{"formula": "Mg2S3Se2Zn3", "sg": "Cm, No. 8", "xc": "BLYP", "calculated band-gap energy [eV]": 1.87}
{"formula": "diarsenic tritelluride (As2Te3)", "sg": "C2/m, No. 12", "xc": "HSE12s", "calculated band-gap energy [eV]": 0.47, "measured": "As2Te3 (monoclinic, C2/m): band gap = 1.0 eV (0 K)"}